Calculated properties

We ran rev-vdW-DF2 on Ir(C2H4)2Cp adsorbed on Ir(211) precovered with 4.4 CO per nm² (slab cell with a surface area of 1.82 nm²) and found that its nearest-neighbour distance from adsorbate Ir to surface Ir is 2.59 Å, its d_min(C–Ir), adsorbate C to surface Ir is 2.09 Å, its maximum C–H bond distance in the adsorbate is 1.17 Å, its maximum Ir–C bond distance in the adsorbate is 2.28 Å and its longest carbon-carbon bond length in the adsorbate is 1.52 Å.